{"compound": "Ti(CH3)Cl3 adsorbed on Si-terminated C54-TiSi2(111) precovered with 5.9 I per nm²", "system": "1.36 nm² cell", "method": "optB88-vdW//rev-vdW-DF2", "remark": "the same calculation in rev-vdW-DF2 missed its lab check on clean surfaces; an adsorbed state may be short-lived; the layer has a lower arrangement that the search missed", "adsorption energy (negative if bound) [eV]": -0.63}
{"compound": "H2O adsorbed on Mo(110) precovered with 1.7 PhEt per nm²", "system": "1.75 nm² cell, PhEt: ethylbenzene", "method": "r²SCAN+rVV10//rev-vdW-DF2", "remark": "the same calculation in rev-vdW-DF2 missed its lab check on clean surfaces; the search may have missed a lower arrangement of the layer", "adsorption energy (negative if bound) [eV]": -0.65}
{"compound": "B-precovered Ir(211) slab (2.2 B atoms/nm²) with adsorbed Ir(acac)3", "system": "1.82 nm² cell, acac: acetylacetonate", "method": "rev-vdW-DF2", "remark": "this method missed its lab check on clean surfaces", "adsorption energy (negative if bound) [eV]": -2.99, "change in adsorption energy from the clean surface (positive if weaker) [eV]": 0.23}
{"compound": "BCl₃ on hydroxylated SrO-terminated tetragonal SrTiO₃(001) with 3.3 μ2-OH (Sr–OH–Sr) and 3.3 lattice OH per nm²", "system": "coverage 0.83 × 10¹⁴ cm⁻², molecular state", "method": "HSE06-D3//r²SCAN+rVV10", "remark": "not checked against measurements; the real surface's reconstruction is left out; the surface is metastable, as it has a lower form; at best metastable, as a reacted form is lower in r2SCAN+rVV10; a bond of the surface opens", "adsorption energy (negative if bound) [eV]": -3.45}